HfSi2 (space group No. 63), C49, cell axes c < a < b, [001] tensile loading with transverse stresses relaxed to zero | r2SCAN | separation of the neighboring silicon atoms pulled apart most under tensile loading to 0% strain 2.390 Å | separation of the neighboring silicon atoms pulled apart most under tensile loading to 1% strain 2.398 Å | separation of the neighboring silicon atoms pulled apart most under tensile loading to 2.5% strain 2.412 Å | separation of the neighboring silicon atoms pulled apart most under tensile loading to 5% strain 2.435 Å | separation of the neighboring silicon atoms pulled apart most under tensile loading to 7.5% strain 2.454 Å | separation of the neighboring silicon atoms pulled apart most under tensile loading to 10% strain 2.476 Å